Computed values

At the LAK ΔSCF on r²SCAN geometries level, a metal with a share of the trapped electrons at interstitial H (charge -1; with two electrons trapped on metals) in amorphous InGaZnO4 of low density (4.75 g/cm³) (remark: not checked against measurements; a learned potential made the glass; without the cell's charged background, about 0.2 eV higher per unit of positive charge; some sites may ionize in a larger cell; some sites include a lasting rearrangement of the glass; most sites are probably less stable than at charge +1) shows an average In 3d chemical shift for indium bonded to 5 O (3 sites, relative to the mean indium binding energy in the defect-free film) of -0.63 eV.